Simulation summary

BaLa₂FeN₄ in Cmcm; r²SCAN; theoretical band gap Eg: 0.0 eV
TbTmS₂Cl₂ in Pmm2; HSE06 (remark: 4f levels left out); theoretical band gap Eg: 3.8 eV
C₁₇H₃₈N₄O₃ in P1; HSE06; theoretical band gap Eg: 5.7 eV
Cu₃P₂S₈ in P3̄m1; HSE06; theoretical band gap Eg: 1.2 eV